Calculated properties

Q: What does r²SCAN give for monoclinic Li8Bi2PdO10 [C2/m, no. 12]?
A: The elastic constant (C44) is 56.6 GPa, the elastic constant (C55) is 50.7 GPa, the elastic constant (C66) is 69.8 GPa, the elastic constant (C15) is -13.6 GPa, the elastic constant (C25) is -1.8 GPa and the elastic constant (C35) is 18.3 GPa.